DFT results

## Cs2F6KRh (Fm-3m, no. 225)
BLYP results
average high-frequency dielectric constant: 2.479
polarization-averaged long-wavelength refractive index: 1.575
optical birefringence (extraordinary minus ordinary): 0.000

## Cs6H4IBr (C2/m)
PBEsol results
average high-frequency dielectric constant: 3.085
polarization-averaged long-wavelength refractive index: 1.756

## CaLi2Na2P2 (R-3m, no. 166), -2.4% [1-100] uniaxial strain
r2SCAN+D4 results
average high-frequency dielectric constant: 6.516
polarization-averaged long-wavelength refractive index: 2.553

## SZn (P3m1, no. 156), +1.6% (0001) biaxial strain
r2SCAN+D3(BJ) results
average high-frequency dielectric constant: 5.407
polarization-averaged long-wavelength refractive index: 2.325
optical birefringence (extraordinary minus ordinary): -0.013
observed: unstrained SZn (phase not stated): electronic permittivity 5.07 (300 K), refractive index 2.4 (at 532 nm); unstrained SZn (wurtzite, P63mc): size of the birefringence 0.004 (single crystal, at 1400 nm)